First-principles data

HSE06 + spin-orbit coupling predicts that BiAsSe3 (P21/m) has a undoped Seebeck coefficient with scattering by density of states (300 K) of -211 μV/K, a undoped Seebeck coefficient with scattering by density of states (600 K) of -16 μV/K and a undoped Seebeck coefficient with scattering by density of states (900 K) of 10 μV/K.
r2SCAN + spin-orbit coupling predicts that electron carriers in tetragonal Ba5 Bi2 O2 (#123) (remark: The undoped crystal's own electrons and holes change the coefficient by 10 μV/K or more up to 10¹⁸ per cm³ at 300 K, up to 10¹⁹ at 600 K and up to 10²⁰ at 900 K, and the second set's often at heavier doping and lower temperature too. Those values, of which some even have their sign reversed, hang on the gap, and on giving electrons and holes the same relaxation time. r2SCAN usually makes a gap too narrow. HSE06 gives these bands a gap of 0.16 eV) has a Seebeck coefficient at 300 K (doping 1e+18 per cm³) of -74 μV/K, a Seebeck coefficient at 300 K (doping 1e+19 per cm³) of -137 μV/K and a Seebeck coefficient at 300 K (doping 1e+20 per cm³) of -47 μV/K.
r2SCAN+rVV10 gives Zn2SiTe4 (I-42m) a rms displacement along one axis at 298 K (Zn) of 0.122 Å, a rms displacement along one axis at 298 K (Si) of 0.106 Å and a rms displacement along one axis at 298 K (Te) of 0.109 Å.
r2SCAN gives orthorhombic La3 Ru1 (#62) a mean on site force constant (La) of 56 N/m and a mean on site force constant (Ru) of 36 N/m.